Calculated properties

crystal	space group	functional	result
CuSbS3	R-3, rhombohedral	r2SCAN+rVV10	root-mean-square displacement of Cu along one axis at 298 K 0.122 angstrom; root-mean-square displacement of Sb along one axis at 298 K 0.105 angstrom; root-mean-square displacement of S along one axis at 298 K 0.109 angstrom
T′-Pr2CuO4	I4/mmm	DFT-r2SCAN	root-mean-square displacement of Pr along one axis at 298 K 0.068 angstrom; root-mean-square displacement of Cu along one axis at 298 K 0.069 angstrom; root-mean-square displacement of O along one axis at 298 K 0.083 angstrom
BaTb2O4	Pnma	DFT-r2SCAN	root-mean-square displacement of Ba along one axis at 298 K 0.080 angstrom; root-mean-square displacement of Tb along one axis at 298 K 0.066 angstrom; root-mean-square displacement of O along one axis at 298 K 0.082 angstrom
CaGeIrO6	P-31c, trigonal	DFT-r2SCAN	root-mean-square displacement of Ca along one axis at 298 K 0.082 angstrom; root-mean-square displacement of Ge along one axis at 298 K 0.067 angstrom; root-mean-square displacement of Ir along one axis at 298 K 0.061 angstrom; root-mean-square displacement of O along one axis at 298 K 0.081 angstrom
Sr5Sn2As6	Pbam	r2SCAN+rVV10	root-mean-square displacement of Sr along one axis at 298 K 0.104 angstrom; root-mean-square displacement of Sn along one axis at 298 K 0.094 angstrom; root-mean-square displacement of As along one axis at 298 K 0.099 angstrom
Ag2CdSnTe4	I-42m	r2SCAN+rVV10	root-mean-square displacement of Ag along one axis at 298 K 0.201 angstrom; root-mean-square displacement of Cd along one axis at 298 K 0.163 angstrom; root-mean-square displacement of Sn along one axis at 298 K 0.127 angstrom; root-mean-square displacement of Te along one axis at 298 K 0.147 angstrom
Ca2CuAlO5	Ima2, orthorhombic	DFT-r2SCAN	root-mean-square displacement of Ca along one axis at 298 K 0.079 angstrom; root-mean-square displacement of Cu along one axis at 298 K 0.063 angstrom; root-mean-square displacement of Al along one axis at 298 K 0.065 angstrom; root-mean-square displacement of O along one axis at 298 K 0.084 angstrom
Sr3NiScO6	C2/c, monoclinic	r2SCAN+U	root-mean-square displacement of Sr along one axis at 298 K 0.073 angstrom; root-mean-square displacement of Ni along one axis at 298 K 0.060 angstrom; root-mean-square displacement of Sc along one axis at 298 K 0.064 angstrom; root-mean-square displacement of O along one axis at 298 K 0.081 angstrom
MgHg2CdS4	I-42m, tetragonal	r2SCAN+rVV10	root-mean-square displacement of Mg along one axis at 298 K 0.127 angstrom; root-mean-square displacement of Hg along one axis at 298 K 0.177 angstrom; root-mean-square displacement of Cd along one axis at 298 K 0.143 angstrom; root-mean-square displacement of S along one axis at 298 K 0.128 angstrom
ScO2 (scandium dioxide)	C2/m, monoclinic	DFT-r2SCAN	root-mean-square displacement of Sc along one axis at 298 K 0.059 angstrom; root-mean-square displacement of O along one axis at 298 K 0.068 angstrom
Sm2O3	P-3m1	DFT-r2SCAN	root-mean-square displacement of Sm along one axis at 298 K 0.070 angstrom; root-mean-square displacement of O along one axis at 298 K 0.088 angstrom
Na5SnP3	P2_1/c, monoclinic	DFT-r2SCAN	root-mean-square displacement of Na along one axis at 298 K 0.156 angstrom; root-mean-square displacement of Sn along one axis at 298 K 0.100 angstrom; root-mean-square displacement of P along one axis at 298 K 0.114 angstrom
KGd(CO3)2	C2/c, monoclinic	DFT-r2SCAN	root-mean-square displacement of K along one axis at 298 K 0.136 angstrom; root-mean-square displacement of Gd along one axis at 298 K 0.084 angstrom; root-mean-square displacement of C along one axis at 298 K 0.102 angstrom; root-mean-square displacement of O along one axis at 298 K 0.133 angstrom
Sc4GeTe3	Cmmm, orthorhombic	DFT-r2SCAN	root-mean-square displacement of Sc along one axis at 298 K 0.099 angstrom; root-mean-square displacement of Ge along one axis at 298 K 0.086 angstrom; root-mean-square displacement of Te along one axis at 298 K 0.088 angstrom
DyNi(SO4)(OH)3	Pnma, orthorhombic	r2SCAN+U	root-mean-square displacement of Dy along one axis at 298 K 0.086 angstrom; root-mean-square displacement of Ni along one axis at 298 K 0.076 angstrom; root-mean-square displacement of H along one axis at 298 K 0.151 angstrom; root-mean-square displacement of S along one axis at 298 K 0.076 angstrom; root-mean-square displacement of O along one axis at 298 K 0.099 angstrom
BaCa2P2	P-3m1, trigonal	r2SCAN+rVV10	root-mean-square displacement of Ba along one axis at 298 K 0.107 angstrom; root-mean-square displacement of Ca along one axis at 298 K 0.104 angstrom; root-mean-square displacement of P along one axis at 298 K 0.101 angstrom